DFT results

Q: What does LDA give for Ti$_3$Sn (Cmcm)?
A: The calculated electronic band gap is 0.00 eV.

Q: What does HSE06+D3 give for Bi$_2$Sb$_4$Se$_9$ (P-1)?
A: The volume per atom is 27.9 Å3/atom.